DFT results

S8I in P-1, no. 2
functional: r2SCAN+D4
enthalpy of formation: 0.02 eV/atom

Si3BN5 in C2/m, no. 12
functional: r2SCAN
enthalpy of formation: -1.20 eV/atom

potassium cadmium arsenide (KCd4As3) in R-3m, no. 166
functional: r2SCAN
enthalpy of formation: -0.35 eV/atom

Ta5In3 intermetallic in P4/mmm, no. 123
functional: PBE
enthalpy of formation: 0.12 eV/atom

rubidium cobalt trichloride in Pm-3m, no. 221
functional: r2SCAN+rVV10
enthalpy of formation: -1.59 eV/atom

elemental silicon in P43212, no. 96
functional: PBE
enthalpy of formation: 0.17 eV/atom

Ca2FeCo2Ge5 in Ibam
functional: r2SCAN
enthalpy of formation: -0.34 eV/atom

sodium nickel gallium oxide (NaNi3GaO5) in P21/m, no. 11
functional: r2SCAN
enthalpy of formation: -1.50 eV/atom

Na5CoO2S in P4/mmm, no. 123
functional: r2SCAN
enthalpy of formation: -1.26 eV/atom

Ti3Ni7B2 in R-3m, no spin
functional: r2SCAN
enthalpy of formation: -0.38 eV/atom

nickel tantalate in Immm, no. 71, spin-paired calculation
functional: PBE
enthalpy of formation: -2.29 eV/atom

sodium copper iron oxide (NaCu4FeO8) in F-43m, no. 216
functional: r2SCAN
enthalpy of formation: -0.92 eV/atom

lutetium tin bromide (Lu2SnBr8) in C2/m, no. 12
functional: optB86b-vdW
enthalpy of formation: -1.51 eV/atom

Mg6Ni3Ru intermetallic in R32, no. 155
functional: r2SCAN
enthalpy of formation: -0.02 eV/atom

rubidium iron fluoride (RbFe2F7) in P4/mbm, no. 127
functional: r2SCAN+U
enthalpy of formation: -2.75 eV/atom

titanium chromium silicide (Ti5CrSi4) in P4/m, no. 83, spin-paired calculation
functional: r2SCAN
enthalpy of formation: -0.69 eV/atom

NaCaBi in F-43m
functional: HSE06
enthalpy of formation: -0.77 eV/atom

K2Ti2F9 in P1
functional: r2SCAN+U
enthalpy of formation: -3.51 eV/atom

lanthanum yttrium scandium oxide (La2Y2Sc2O9) in C2/m, no. 12
functional: PBE
enthalpy of formation: -3.45 eV/atom

barium disulfate in P21/m, no. 11
functional: PBE
enthalpy of formation: -1.79 eV/atom

Cu3Hg(OH)6Cl2 in R-3m, no. 166
functional: r2SCAN+rVV10
enthalpy of formation: -0.91 eV/atom

NaH2BS3O12 in P1, no. 1
functional: r2SCAN+rVV10
enthalpy of formation: -1.57 eV/atom

BeH2F2 in P43212
functional: PBE
enthalpy of formation: -1.93 eV/atom

Rb2TlScCl6 in Fm-3m, no spin
functional: r2SCAN+rVV10
enthalpy of formation: -2.16 eV/atom

TeS5 in C2, no. 5
functional: r2SCAN+rVV10
enthalpy of formation: 0.05 eV/atom

zirconium iridium boride (ZrIrB) in P-62m, no. 189
functional: r2SCAN
enthalpy of formation: -0.88 eV/atom

lanthanum aluminum germanide (La2AlGe2) in Immm, no. 71
functional: r2SCAN
enthalpy of formation: -0.79 eV/atom

cesium silver manganese fluoride (CsAgMnF7) in P21/m, no. 11
functional: r2SCAN+U
enthalpy of formation: -2.38 eV/atom

cesium sodium thallium fluoride (Cs2NaTlF6) in Fm-3m, no. 225
functional: HSE06
enthalpy of formation: -2.53 eV/atom

gadolinium orthochromite in Imma, no. 74
functional: r2SCAN+U
enthalpy of formation: -3.13 eV/atom

indium hafnium tungsten oxide (In2HfWO8) in P2, no. 3
functional: r2SCANh
enthalpy of formation: -2.49 eV/atom

HfTeSe in C2/m, no. 12
functional: r2SCAN+rVV10
enthalpy of formation: -1.26 eV/atom